Within DD-r2SCANH, Al2Si5C5N2 (R3m) is found to have a lowest direct band-to-band transition energy minus band gap in DD-r2SCANH of 1.39 eV. In(SeO3)Cl (Pnma) was studied in DD-r2SCANH with spin-orbit coupling, where its lowest direct band-to-band transition energy minus band gap in DD-r2SCANH equals 0.00 eV. Within DD-r2SCANH with spin-orbit coupling, Nb3TeIBr3Cl3 (P-3m1) is found to have a lowest direct band-to-band transition energy minus band gap in DD-r2SCANH of 0.00 eV. AcGaN2 (P3121) was studied in DD-r2SCANH with spin-orbit coupling, where its lowest direct band-to-band transition energy minus band gap in DD-r2SCANH equals 0.23 eV. MgSi2O5 (Cmme) was studied in DD-r2SCANH, where its lowest direct band-to-band transition energy minus band gap in DD-r2SCANH equals 0.11 eV. Within DD-r2SCANH, AlSiP (Pmn21) is found to have a lowest direct band-to-band transition energy minus band gap in DD-r2SCANH of 0.04 eV. RbNaMgBr2Cl2 (P21/c) was studied in DD-r2SCANH with spin-orbit coupling, where its lowest direct band-to-band transition energy minus band gap in DD-r2SCANH equals 0.00 eV. Within DD-r2SCANH with spin-orbit coupling, KTlSe (Pbcm) is found to have a lowest direct band-to-band transition energy minus band gap in DD-r2SCANH of 0.27 eV.